Calculated properties

Crystal; System; Method; Remark; Result
α-Al2O3; (C_Al–Ca_Al) defect complex, charge +1, spin 1/2, about C1 symmetry, nucleus: Al with 6 O at 1.83 to 1.97 Å, 1.83 Å from the atom with the most spin; HSE06; a lower, rearranged state exists; "quadrupole coupling eQVzz/h of ²⁷Al -5.94 MHz; field-gradient asymmetry η 0.41; net spin on the atom (in its Voronoi cell) -0.007 electrons; net s spin on the atom (in its PAW sphere) -0.003 electrons; net p spin on the atom (in its PAW sphere) -0.005 electrons; net d spin on the atom (in its PAW sphere) -0.001 electrons"
w-AlN; Mn_Al center, charge 0, spin 2, about C3v symmetry, nucleus: Al with 4 N at 1.88 to 1.91 Å, 3.09 Å from the atom with the most spin, mean of 3 alike; r²SCAN on HSE06 geometries; -; "quadrupole coupling eQVzz/h of ²⁷Al -2.51 MHz; net spin on the atom (in its Voronoi cell) 0.009 electrons"